Computed values

Formula  Symmetry  System  Method  a-axis length [Å]  b [Å]  c [Å]  Mean distance between the dopant and its 6 nearest neighbours [Å]  Relative variation of the volume per atom [%]
Sn1 Te4 Y4  No. 12  substitutional Cd on the Y site (Cd_Y) (next to 1 Sn and 5 Te), 4.17% Cd  r2SCAN meta-GGA  14.70  4.357  10.81  3.220  -0.002